Computed values

[PET-OMat-S (machine-learned potential)] Ti2S3Se (#156), neutral Se-site vacancy, 24-atom supercell, elemental reference states (remark: doubtful: it includes the strain energy of another functional's geometry): formation energy = 1.96 eV
[DFT (PBEsol)] ZrSiC2 (#156), neutral Zr-on-Si antisite defect (site 1 of 3), 36-atom supercell, elemental reference states (remark: doubtful: it includes the strain energy of another functional's geometry): formation energy = -0.78 eV
[PET-OMat-S (machine-learned potential)] W3Mo5 (#47), neutral Mo-site vacancy (site 2 of 4), 32-site supercell, μ_W at the W-rich limit: formation energy = 3.13 eV
[LAK] RuCuAl2 (#65), neutral Ru-on-Cu antisite defect (next to 8 Al, 3 Cu and 3 Ru), 32-atom supercell, elemental reference states (remark: doubtful: it includes the strain energy of another functional's geometry): formation energy = -1.05 eV